* MgCd2S2Se in Imm2, No. 44: r2SCAN shear modulus (Hill average) 17.39 GPa, Young's modulus (Hill average) 47.39 GPa, Poisson's ratio (Hill average) 0.362, longitudinal speed of sound in a polycrystal 4.358 km/s, transverse speed of sound in a polycrystal 2.025 km/s
* CsInO2 in R-3m, No. 166: MACE-MPA-0 (machine-learned potential) shear modulus (Hill average) 38.61 GPa, Young's modulus (Hill average) 99.62 GPa, elastic constant C11 154.6 GPa, elastic constant C12 70.58 GPa, elastic constant C13 35.37 GPa, elastic constant C33 130.6 GPa
* cotunnite (PbCl2) in Pnma, No. 62: PBEsol shear modulus (Hill average) 10.26 GPa, Young's modulus (Hill average) 27.41 GPa, Poisson's ratio (Hill average) 0.335, longitudinal speed of sound in a polycrystal 2.621 km/s, transverse speed of sound in a polycrystal 1.305 km/s [measured: shear modulus 10.24 GPa (orthorhombic, single crystal, 298 K, isotropic Hill average from single-crystal elastic constants, Brillouin scattering), Poisson's ratio 0.342 (orthorhombic, 298 K, Hill average of single-crystal constants, Brillouin scattering elastic constants), longitudinal speed of sound 2.698 km/s (orthorhombic, single crystal, 298 K, isotropic Hill average from single-crystal elastic constants, Brillouin scattering), transverse speed of sound 1.323 km/s (orthorhombic, single crystal, 298 K, isotropic Hill average from single-crystal elastic constants, Brillouin scattering)]
* Ag2CuAsSe4 in I-4, No. 82: SevenNet-0 (machine-learned potential) shear modulus (Hill average) 7.11 GPa, Young's modulus (Hill average) 20.30 GPa, elastic constant C11 57.41 GPa, elastic constant C12 47.19 GPa, elastic constant C13 42.69 GPa, elastic constant C33 46.60 GPa
* ordered Hg0.8Zn0.2S0.4Te0.6 in R3m, No. 160: Stillinger-Weber (force field) shear modulus (Hill average) 16.70 GPa, Young's modulus (Hill average) 45.13 GPa, elastic constant C11 71.80 GPa, elastic constant C12 39.06 GPa, elastic constant C13 38.21 GPa, elastic constant C33 81.66 GPa
* LaScNi2Ga2 in P-3m1, No. 164: MACE-MPA-0 (machine-learned potential) shear modulus (Hill average) 32.77 GPa, Young's modulus (Hill average) 85.71 GPa, elastic constant C11 144.7 GPa, elastic constant C12 67.03 GPa, elastic constant C13 36.42 GPa, elastic constant C33 113.2 GPa
* Mn4Fe2AlPb in I4/mmm, No. 139: r2SCAN (remark: doubtful) shear modulus (Hill average) 53.08 GPa, Young's modulus (Hill average) 132.0 GPa, highest zone-centre vibration of the computed cell 291.2 cm⁻¹, Poisson's ratio (Hill average) 0.243, longitudinal speed of sound in a polycrystal 4.484 km/s, transverse speed of sound in a polycrystal 2.612 km/s
* VTa2W3 in P4/mmm, No. 123: PET-MAD-S 1.6 (machine-learned potential) shear modulus (Hill average) 67.41 GPa, Young's modulus (Hill average) 181.8 GPa, elastic constant C11 288.1 GPa, elastic constant C12 158.3 GPa, elastic constant C13 157.2 GPa, elastic constant C33 280.0 GPa